DFT results

At the MACE-MPA-0 (machine-learned potential) level, CoZnOS (space group P3m1) (+1.2% biaxial strain in the (0001) plane) shows a volume per atom of 15.9 A^3/atom.